Computed values

3C-SiC, diffusion of interstitial sodium, 1+ charge state by RPA+ on HSE06's orbitals (remark: this method missed its lab check) → migration barrier (in all three dimensions) 2.01 eV
wurtzite AlN, diffusion of interstitial palladium, neutral charge state by CCSD(T) embedded in RPA+ (remark: this method missed its lab check) → migration barrier (within the (0 0 1) plane) 1.15 eV